Calculated properties

HSE06-D3(BJ)//r2SCAN+rVV10 predicts that the reaction Hf* + 4 F* + CH3SH(g) → Hf vacancy + HfF3(SCH3)(g) + HF(g) at a top Hf atom (originally bonded to 6 F) on HfF4(100) facet (1.52 nm² cell) (remark: r2SCAN+rVV10 missed its lab check on which materials etch) has an overall reaction energy, normalised to the number of atoms removed of 4.09 eV. r2SCAN+rVV10 gives AlN(10-10), with one NH2 on each top Al and one H on each top N, after replacing 6.5 NH2 per nm² by F (0.93 nm² cell) a VBM of the upper half of the slab vs. vacuum of -8.55 eV and a lowest unoccupied state in the upper half of the slab, referenced to the vacuum level of -3.04 eV. r2SCAN-D4//ωB97X-D3(BJ) gives the gas-phase ion-pair formation e⁻ + MoO2(Me-amd) → MoO(Me-amd)⁺ + O⁻ + e⁻ (Me-amd: N,N'-dimethylacetamidinato) (remark: not checked against measurements) a thermochemical threshold Eth(0 K) of 12.03 eV. LAK predicts that D019 Ni3Sn (r2SCAN structure) has an average Fermi velocity of 4.17 ×10⁵ m/s. transition-state theory with Eckart tunneling on PW6B95-D3(BJ)//ωB97X-D3(BJ) predicts that the homogeneous gas-phase protolytic reaction between MoCl5 and N2H4 producing Mo(NH2NH)Cl4 and HCl (remark: the same calculation in ωB97M-V missed its lab check on rates; overstated, as the saddle lies below the reactants) has a log10 of the high-pressure-limit rate constant (cm³ molecule⁻¹ s⁻¹) at 100 °C of -11.7, a log10 of the high-pressure-limit rate constant (cm³ molecule⁻¹ s⁻¹) at 200 °C of -12.4, a log10 of the high-pressure-limit rate constant (cm³ molecule⁻¹ s⁻¹) at 300 °C of -12.8 and a log10 of the high-pressure-limit rate constant (cm³ molecule⁻¹ s⁻¹) at 400 °C of -13.0. DD-PBE0 on HSE06 geometries predicts that a substitutional chlorine dopant in cubic C (carbon) (#227) (charge 0, spin 3/2, about C2v symmetry, nucleus: C with 4 C at 1.51 to 1.58 Å, 3.2 Å from the atom with the most spin, mean of 4 alike) (remark: the ground state is unsure) has a carbon-13 contact hyperfine coupling of 8.49 MHz, an anisotropic ¹³C HFC A_aniso (A∥ = A_iso + 2A_aniso) of 0.47 MHz and a Voronoi atomic spin population ρ of 0.013 electrons. PBEsol at r2SCAN's lattice predicts that the nitrogen-carbon pair (N_i–C_i) in 4H-silicon carbide (4H polytype, charge -1, C1 symmetry, local vibrational mode: the 2nd highest of 7, shared by the defect's N and C) has a harmonic vibrational frequency of 1239 1/cm. r2SCAN+rVV10 predicts that atomic F adsorbed on TiN(111), with a full layer of O in the places of the next N, and H on one O in three (coverage 1.08 per nm²) (remark: an idealized termination; a bond of the surface opens) has a shortest bond length between an F atom of the adsorbate and an Ti atom of the surface of 1.77 Å.